adlayer of RuCp on Al/Ru-terminated RuAl(110), cell cross-section 1.77 nm^2; RPBE//rev-vdW-DF2 (remark: not checked against measurements); ΔEf per adsorbate at 0.6 nm^-2 vs. Ru(s), CH4(g), H2(g), mean 6.04 eV; ΔEf per adsorbate at 1.1 nm^-2 vs. Ru(s), CH4(g), H2(g), mean 6.08 eV; ΔEf per adsorbate at 1.7 nm^-2 vs. Ru(s), CH4(g), H2(g), mean 6.15 eV; ΔEf per adsorbate at 2.3 nm^-2 vs. Ru(s), CH4(g), H2(g), mean 6.22 eV; ΔEf per adsorbate at 2.8 nm^-2 vs. Ru(s), CH4(g), H2(g), mean 6.42 eV; ΔEf per adsorbate at 3.4 nm^-2 vs. Ru(s), CH4(g), H2(g), mean 6.59 eV